Simulation summary

formula & space group & case & method & remark & surface energy per unit area [J/m²] \\
\hline
monoclinic Ti$_{5}$MoC$_{6}$ & C2/m, no. 12 & (131)-oriented surface, Ti$_{5}$MoC$_{6}$ termination above Ti$_{5}$MoC$_{6}$ & r²SCAN & - & 1.58 \\
triclinic La$_{2}$W$_{2}$O$_{9}$ & - & (100)-oriented surface, a half layer of O termination above a half layer of O and O & r²SCAN & - & 0.62 \\
monoclinic K$_{3}$NdV$_{2}$O$_{8}$ & P2$_{1}$/m, no. 11 & (10$\bar{1}$)-oriented surface, KO$_{3}$ termination above KV & r²SCAN & - & 0.39 \\
Fe2Co3Ge & P-3m1 & (01-12) surface, ending in Fe2Co3Ge over Fe2Co3Ge & r²SCAN & - & 2.19 \\
Ba2GaSnAs & P21/m & (100) surface, ending in As over Ba & r²SCAN+rVV10 & - & 0.39 \\
monoclinic Cu$_{2}$CdGeTe$_{2}$Se$_{2}$ & C2, no. 5 & (100)-oriented surface, a half layer of Cu termination above TeSe & r²SCAN+rVV10 & - & 0.43 \\
orthorhombic BaY$_{2}$NiO$_{5}$ & Immm, no. 71 & (011)-oriented surface, a half layer of Ba termination above O & r²SCAN+U & - & 1.18 \\
monoclinic RbFeP$_{2}$O$_{7}$ (rubidium iron pyrophosphate) & P2$_{1}$/c, no. 14 & (110)-oriented surface, O termination above a half layer of Rb$_{2}$O$_{2}$ and Rb & r²SCAN+U & - & 0.46 \\
monoclinic Nd$_{2}$HgO$_{4}$ & C2/m, no. 12 & (001)-oriented surface, O termination above Hg & r²SCAN & - & 0.59 \\
orthorhombic Y$_{3}$AlO$_{6}$ & Cmc2$_{1}$, no. 36 & (010)-oriented surface, 2 O termination above O & r²SCAN & - & 1.93 \\
orthorhombic Y$_{3}$Pd & Pnma, no. 62 & (100)-oriented surface, Y termination above Pd & r²SCAN & - & 1.13 \\
monoclinic C$_{10}$H$_{8}$CoN$_{2}$S$_{2}$ & C2/c, no. 15 & (110)-oriented surface, H termination above H, C, C, H, CoN, N, CH, C, S and C$_{2}$S & r²SCAN+rVV10 & - & 0.45 \\
beta-BaCu$_{4}$S$_{3}$ & - & (150)-oriented surface, a half layer of Cu termination above BaS$_{3}$ & r²SCAN & - & 0.36 \\
Mn2TaSe6 & C2/m & (20-1) surface, ending in 2 Se over Se & r²SCAN+rVV10 & - & 0.18 \\
B8 magnesium telluride & - & (11$\bar{2}$4)-oriented surface, MgTe termination above MgTe & r²SCAN+rVV10 & - & 0.54 \\
fluorite-type barium chloride & - & (110)-oriented surface, BaCl$_{2}$ termination above BaCl$_{2}$ & r²SCAN+rVV10 & - & 0.39 \\
trigonal Mg$_{2}$Rh$_{3}$Te & P$\bar{3}$m1, no. 164 & (11$\bar{2}$0)-oriented surface, Mg$_{2}$Rh$_{3}$Te termination above Mg$_{2}$Rh$_{3}$Te & r²SCAN & - & 0.90 \\
orthorhombic Y$_{3}$SbTe$_{2}$ & Immm, no. 71 & (010)-oriented surface, Y$_{3}$SbTe$_{2}$ termination above Y$_{3}$SbTe$_{2}$ & r²SCAN+rVV10 & - & 0.63 \\
tetragonal LaRu$_{2}$As$_{2}$ & I4/mmm, no. 139 & (001)-oriented surface, a half layer of La termination above As & r²SCAN & - & 0.83 \\
Ge$_{2}$Pd$_{2}$Sm & I4/mmm & (001) facet, terminated by a half-occupied layer of Sm over Ge & r²SCAN & - & 1.42 \\
orthorhombic CaPdAl & Pbcm, no. 57 & (010)-oriented surface, a half layer of Al termination above Ca & r²SCAN & - & 1.24 \\
cubic ZrV$_{2}$O$_{7}$ (zirconium vanadate) & Pa$\bar{3}$, no. 205 & (100)-oriented surface, O termination above V & r²SCAN & - & 0.53 \\
zincospiroffite (Zn$_{2}$Te$_{3}$O$_{8}$) & - & (111)-oriented surface, Te termination above ZnO$_{3}$ & r²SCAN & - & 0.37 \\
Li2In & Cmcm & (110) surface, ending in Li over Li and In & r²SCAN & - & 0.59 \\
cubic LuNi$_{4}$Au & F$\bar{4}$3m, no. 216 & (110)-oriented surface, a half layer of Ni termination above LuNi$_{2}$Au & r²SCAN & - & 2.03 \\
tetragonal Al$_{2}$GeS & I$\bar{4}$2d, no. 122 & (001)-oriented surface, a half layer of Al termination above GeS & r²SCAN & - & 0.98 \\
trigonal BaBPO$_{5}$ (barium borophosphate) & P3$_{2}$21, no. 154 & (10$\bar{1}$0)-oriented surface, a half layer of O termination above a half layer of O and BaP & r²SCAN & - & 0.55 \\
Ca2Pt6B & Fm-3m & (110) surface, ending in 2 Pt over Ca2Pt2B & r²SCAN & - & 1.64 \\
Ca4RuO6 & R-3c & (01-12) surface, ending in half a plane of Ca over O & r²SCAN & The ionisation energy lies outside the usual range, so it may be wrong & 1.46 \\
monoclinic BiCrO$_{4}$F & C2/m, no. 12 & (110)-oriented surface, a half layer of O termination above a half layer of O and Cr & r²SCAN & - & 0.45 \\
Y2Pt6Al & C2/m & (001) surface, ending in 3 Pt over Y & r²SCAN & - & 0.92 \\
B20 osmium monosilicide & - & (100)-oriented surface, Os termination above Si & r²SCAN & - & 2.42 \\